Computed values

LAK on r2SCAN geometries gives an O atom (bonded to 1 Ga and 3 Zn; 2.66 Å from the defect) at an O vacancy (charge +2; the missing O was bonded to 2 Ga and 3 Zn; nearest metals Zn at 2.1 Å, Ga at 2.2 Å, Zn at 2.4 Å, Zn at 2.4 Å and Ga at 2.8 Å) in a-InGaZnO<sub>4</sub> at a low density of 5.53 g/cm³ (remark: such values missed their lab check; a learned potential made the glass; includes a lasting rearrangement of the glass) a C_Q(¹⁷O) of -2.54 MHz. r2SCAN ΔSCF on r2SCAN+rVV10 geometries gives an O atom (in C4H10AlO4; bonded to C and Al; accepting an H bond from O) of the adsorbed product of the step O-AlMe(OiPr)* + O3 → O-Al(OiPr)(OOOMe)* (earlier: AlMe2(OiPr) monomer binds at O-H and loses Me as CH4) on α-cristobalite SiO<sub>2</sub>(101) surface with 4.9 single silanol groups per nm² (coverage = 0.61/nm2) (remark: not checked against measurements; the product may have lower forms) an O 1s CLS vs. the central O of C–O–Al in gaseous Me2AlOiPr of 0.29 eV, an initial-state part of the O 1s shift (relative to O bonded to C and Al in gaseous AlMe2(OiPr)) of 0.89 eV and a final-state (screening) part of the O 1s shift (relative to O bonded to C and Al in gaseous AlMe2(OiPr)) of -0.60 eV.